[r2SCAN shifted to the HSE06 gap] cristobalite-type PON (#24): refractive index at 589 nm (along a) = 1.71, refractive index at 589 nm (along b) = 1.81, refractive index at 589 nm (along c) = 1.72
[r2SCAN shifted to the HSE06 gap + SOC] PbMg3Cl8 (#166): refractive index at 589 nm (across c) = 1.89, refractive index at 589 nm (along c) = 1.81
[r2SCAN shifted to the HSE06 gap] BaSO3 (#11): refractive index at 589 nm (at 19° from c) = 1.71, refractive index at 589 nm (along b) = 1.79, refractive index at 589 nm (at 35° from a) = 1.80
[r2SCAN shifted to the HSE06 gap] Na3Y2ScS6 (C2/m): refractive index at 589 nm (perpendicular to the ab plane) = 2.25, refractive index at 589 nm (along b) = 2.40, refractive index at 589 nm (along a) = 2.40
[r2SCAN+rVV10 shifted to the HSE06 gap] C10H10O5Pb (P-1): refractive index at 589 nm (at 23° from c) = 1.72, refractive index at 589 nm (at 7° from b) = 1.86, refractive index at 589 nm (at 35° from a) = 1.91
[r2SCAN shifted to the HSE06 gap] LiPaPN (P4/nmm): refractive index at 589 nm (across c) = 4.59, refractive index at 589 nm (along c) = 4.73
[r2SCAN+rVV10 shifted to the HSE06 gap] Ba3Ge4P6 (#11): refractive index at 589 nm (perpendicular to the ab plane) = 3.62, refractive index at 589 nm (along a) = 3.65, refractive index at 589 nm (along b) = 3.69
[r2SCAN+rVV10 shifted to the HSE06 gap] C10H16Ag2I4N4 (#2): refractive index at 589 nm (at 35° from a) = 1.85, refractive index at 589 nm (at 54° from b) = 1.95, refractive index at 589 nm (along c) = 1.99
[r2SCAN+rVV10 shifted to the HSE06 gap] TlAlS2 (#15): refractive index at 589 nm (along a) = 2.54, refractive index at 589 nm (along b) = 2.54, refractive index at 589 nm (perpendicular to the ab plane) = 2.60
[r2SCAN shifted to the HSE06 gap] Y2Ti2O5Se2 (#139): refractive index at 589 nm (across c) = 2.77, refractive index at 589 nm (along c) = 2.97
[r2SCAN shifted to the HSE06 gap] YScCS (#186): refractive index at 589 nm (across c) = 3.36, refractive index at 589 nm (along c) = 3.68
[r2SCAN+U shifted to the HSE06 gap] KTlMnF6 (#163): refractive index at 589 nm (across c) = 1.52, refractive index at 589 nm (along c) = 1.46